Calculated properties

Crystal & Symmetry & Theory & Remark & Energy of mixing from Sr2Ca3Ir2 and Sr2Ca3Pd2 in the C2/m structure [meV/atom] \\
\hline
Sr-Ca-Pd-Ir compound Sr4Ca6Pd3Ir & P1 & r2SCAN+D3(BJ)+SOC & doubtful: it includes the strain energy of another functional's geometry & -10.03 \\